DFT results

Ba6RhN2I3 [C2/m] by r2SCAN+rVV10 => first-neighbor distance r(Ba–N) 2.81 Å, first-neighbor distance r(Ba–Rh) 3.01 Å, first-neighbor distance r(Ba–I) 3.54 Å
LiNb5O8 [P2_1/c] by r2SCAN => energy above the hull (EAH) 124 meV atom⁻¹, E_coh 6.50 eV/atom, density 5.31 g/cm^3
ordered Ba0.75Ca0.25Zn2 [P3m1] by r2SCAN => absorptive part of the interband relative permittivity at 3 eV 12, absorptive part of the interband relative permittivity at 5 eV 4.0
Ti6Ge2As [P-62m] by r2SCAN => formation enthalpy -0.78 eV/atom
InGa2SnS6 [C2/c] by r2SCAN => intraband plasma frequency 1.24 eV, vF,rms 2.48 ×10⁵ m/s, electrical resistivity times electron MFP 84.6 ×10⁻¹⁶ Ω m², minimum unscreened plasma frequency 0.58 eV, ħω_p (max) 1.83 eV, product of resistivity and electron mean free path along the most favourable axis 40.4 ×10⁻¹⁶ Ω m²
CsPuSnSe3 [P2_1/m] by r2SCAN+rVV10 => formation enthalpy -1.36 eV/atom
Nb2Co2AlSb [I-42d] by r2SCAN shifted to the HSE06 gap => n∞ 4.50, high-frequency relative permittivity 20.3, index of refraction at 589 nm 6.26, long-wavelength birefringence 0.011, optical anisotropy Δn (589 nm) 0.017, direct absorption onset at α = 1 μm⁻¹ 1.49 eV
Ba4ONF2 [P2/m] by r2SCAN => absorptive part ε2 of the interband dielectric function averaged from 800 to 2500 nm 0.40
Ba2GdMoO6 [C2/m] by HSE06 => computed energy gap 1.22 eV
HfTi2Pt9 [P4/mmm] by r2SCAN => absorptive part of the interband relative permittivity at 0.5 eV 18, absorptive part of the interband relative permittivity at 0.75 eV 19, absorptive part of the interband relative permittivity at 1 eV 34, absorptive part of the interband relative permittivity at 1.25 eV 30, absorptive part of the interband relative permittivity at 1.5 eV 26, absorptive part of the interband relative permittivity at 2 eV 42
Mg2RhCu3 [R-3m] by r2SCAN => mean Mg Bader volume 6.2 Å³, mean Rh Bader volume 25.8 Å³, mean Cu Bader volume 16.2 Å³
MoPt6In [P4/mmm] by r2SCAN => occupation n_4d per Mo atom 5.0, band center ε_4d − EF of occupied Mo states -3.64 eV, occupation n_5d per Pt atom 8.9, band center ε_5d − EF of occupied Pt states -3.78 eV, occupation n_5s per In atom 1.2, band center ε_5s − EF of occupied In states -6.86 eV
Rb2Mn3S4 [Ibam] by r2SCAN+rVV10 => me* (DOS) 6.6 m_0, effective density of states at the conduction band edge at 300 K 4.2e+20 cm^-3, energy separation to the next conduction band of the same spin 0.01 eV, mh* 3.9 m_0, valence band DOS mass 6.1 m_0, valence-band effective DOS at 300 K 3.8e+20 cm^-3
BaZn2SnBi [P4/nmm] by r2SCAN+rVV10 => optical dielectric constant (real part, 633 nm) 5.7, imaginary part of the dielectric function at 633 nm 28
C10H13O11Pr [P-1] by r2SCAN+rVV10 (remark: 4f levels left out) => linear pressure coefficient of Eg -71.2 meV/GPa, computed change in band gap per unit volumetric strain 1.75 eV, computed direct band gap deformation potential ∂Eg,dir/∂ln V 1.74 eV, bulk modulus (K) 24.6 GPa
K3ScSi2O7 [P6_3/mmc] by r2SCAN => effective hole mass parallel to the ab plane 1.3 m_0